Crystal  Case  Functional  Remark  Initial-state O 1s core-level shift (CLS) from the mean O binding energy in the defect-free film [eV]  O 1s binding energy shift without final-state effects, relative to the same atom in the absence of the defect [eV]
amorphous InGaZnO$_4$ with a low mass density of 5.24 g cm⁻³  O atom (neighbours Ga at 1.85 Å (which has 4 O), In at 2.06 Å (4 O), In at 2.10 Å (4 O); 2.82 Å from the defect) at an O vacancy holding one H (charge -1; as H on metal; the missing O was bonded to 1 In and 2 Zn; nearest metals In at 1.7 Å, Zn at 1.8 Å, Zn at 1.9 Å, Zn at 2.5 Å and Zn at 3.2 Å)  DFT (r2SCAN)  not checked against measurements; a learned potential made the glass; metals trap two of the electrons, and in HSE06 such forms are almost never as stable as charge +1; without the cell's charged background, about 0.2 eV higher per unit of positive charge; with the core hole its sign may differ  0.18  0.32